According to transition-state theory on optB88-vdW//r²SCAN+rVV10 (no better than guessing on published processes), the initial uptake of SiH3Cl with no inhibitor on Si(110), with one H on each top Si atom versus amorphous SiO2 with 4.1 OH per nm² (precursor pressure at the surface 10 Pa) (remark: r2SCAN+rVV10 missed its lab check on sticking probabilities; first steps on ideal surfaces, not a film's selectivity; one patch of a glass that a learned potential made; the limits are for a further step that takes 1 s or no time; the slab has a lower form; this approach missed its lab check on selectivity) has a lower limit of log10 of the uptake rate on H-terminated Si(110) over that on SiO2 (400 °C) of -10.2, a lower limit of log10 of the uptake rate on H-terminated Si(110) over that on SiO2 (500 °C) of -8.8, a lower limit of log10 of the uptake rate on H-terminated Si(110) over that on SiO2 (600 °C) of -7.7, a upper limit of log10 of the uptake rate on H-terminated Si(110) over that on SiO2 (400 °C) of -7.3, a upper limit of log10 of the uptake rate on H-terminated Si(110) over that on SiO2 (500 °C) of -6.3 and a upper limit of log10 of the uptake rate on H-terminated Si(110) over that on SiO2 (600 °C) of -5.5.